Simulation summary

crystal & system & method & remark & desorption energy of the etch product [eV] \\
\hline
YF3(010) & reaction Y(OCH3)* + 2 F* → Y vacancy + YF2(OCH3)(g) at a top Y atom (originally bonded to 8 F), 1.66 nm² cell & HSE06-D3(BJ)//r²SCAN+rVV10 & not checked against measurements & 6.02 \\
(001) facet of SnF4 & reaction Sn(HCOO)* + 3 F* → Sn vacancy + SnF3(HCOO)(g) at a top Sn atom (originally bonded to 6 F), 1.65 nm² supercell & HSE06-D3(BJ)//r²SCAN+rVV10 & not checked against measurements & 3.76 \\
F-terminated α-Al2O3(0001) (15.3 F/nm²) & reaction Al(TMEDA)* + 3 F* → Al vacancy + AlF3(TMEDA)(g) (TMEDA = tetramethylethylenediamine) at a top Al atom (originally bonded to 3 O and 3 F), 1.37 nm² supercell & ωB97M-V//r²SCAN+rVV10 & not checked against measurements; a state may be metastable & 3.05 \\
δ-ZnCl2(100) & reaction Zn(OCH3)2* → Zn vacancy + Zn(OCH3)2(g) at a top Zn atom (originally bonded to 4 Cl), 1.82 nm² cell & r²SCAN+rVV10 & not checked against measurements & 3.51 \\